First-principles data

Calculations on a (110)-oriented surface of In2SeS (No. 31) (11.4 Å thick film) with vdW-DF3-opt1 yield an ionization energy of 5.76 eV.

Calculations on As2OSe2 (No. 12) with HSE06+D3 yield a theoretical band gap of 1.39 eV.

Calculations on BeZnTe2 (No. 8) with r2SCAN yield a volume of 25.4 Å³/atom.

Calculations on a (110)-oriented surface of LiPdH (No. 123) (21.4 Å thick film) with HSE06 (remark: doubtful) yield a work function of 3.28 eV.

Calculations on the (100) surface of Th2Pd2In (P4/mbm) (11.7 Å film) with HSE03 yield a work function of 3.13 eV.

With r2SCAN, we obtain for a (110)-oriented surface of ZrTiPdIn (No. 99) (6.4 Å thick film) a surface energy of 1.40 J/m2.

With r2SCAN, we obtain for a neutral vacant Mg site in Mg2LaZn4 (No. 139) (supercell of 28 atoms) a density of states within about 0.4 eV of the Fermi level of 0.424 states/eV per atom.

With PBEsol, we obtain for KNa2CrO4 (I-42m) a density of states within about 0.4 eV of the Fermi level of 0.334 states/eV per atom, a spin polarisation near the Fermi level of 98.61 % and a largest spin moment on one atom of 0.774 μB.

Calculations on the (100) surface of MgRuGa (Amm2) (10.5 Å film) with r2SCAN yield a surface energy of 1.38 J/m2.

With PBEsol, we obtain for a substitutional H impurity at the C site (site 1 of 3) in Hf3Zr2C3N2 (No. 8) (1 of 9 replaced) a density of states within about 0.4 eV of the Fermi level of 0.228 states/eV per atom.

Calculations on Cd2HgSe2Te (No. 8) with r2SCAN yield a mean electron mass of 0.04 m_e.

Calculations on a (010)-oriented surface of MgCdS2 (No. 33) (8.1 Å thick film) with HSE12 yield an electron affinity of 3.29 eV.

Calculations on a (110)-oriented surface of Ti3Ru (No. 225) (11.0 Å thick film) with HSE06 (remark: doubtful: the cells may be in different spin or electronic states, so their differences needn't come from the stated change) yield a density of states within about 0.2 eV of the Fermi level of 0.414 states/eV per atom, a spin polarisation near the Fermi level of 6.41 % and a largest spin moment on one atom of 1.593 μB.

Calculations on a substitutional Ta impurity at the Y site (11-fold site) in Y6NiSb2 (No. 189) (1 of 18 replaced) with r2SCAN (remark: doubtful) yield a net spin moment of the cell of 8.483 μB.

Calculations on Cs2TeI4 (No. 139) with r2SCAN yield a mean electron mass of 0.59 m_e.

With BLYP, we obtain for a substitutional In impurity at the Ge site (next to 1 Ge and 3 Si) in Ge3Si7C2 (No. 156) (1 of 12 replaced) (remark: doubtful: it includes the strain energy of another functional's geometry) a substitution energy of 1.36 eV.

With sX-LDA, we obtain for a sheet of SiBiTe3 (No. 148) (thickness of 3 layers) an electron affinity of 4.24 eV.

Calculations on the (110) surface of Ti2MoAu (P4/mmm) (11.3 Å film) with MACE-MPA-0 (machine-learned potential) yield a surface energy of 1.86 J/m2.

Calculations on CuIn2Bi2 (C2/c) with PBEsol yield a lattice constant a of 6.441 Å, a lattice constant b of 12.07 Å and a lattice constant c of 6.362 Å.

With r2SCAN, we obtain for a (101) film of Mg3RhAg2 (with a thickness of about 9 Å, orientation given in the ordered crystal's own axes) a work function of 3.77 eV.

Calculations on a (110)-oriented surface of Sr2CdSb2 (No. 36) (9.1 Å thick film) with PET-OMAD-S (machine-learned potential) yield a surface energy of 0.72 J/m2.

Calculations on β-Ni2P2O7 with PBEsol (remark: not the ground state) yield a theoretical band gap of 0.87 eV.

Calculations on a (001)-oriented surface of NiCu3 (No. 59) (12.9 Å thick film) with BEEF-vdW yield a work function of 4.94 eV.

With MS1, we obtain for a substitutional Mg impurity at the Fe site in Fr2NaFeCl6 (No. 225) (1 of 4 replaced) (remark: doubtful: it includes the strain energy of another functional's geometry) a substitution energy of -1.61 eV.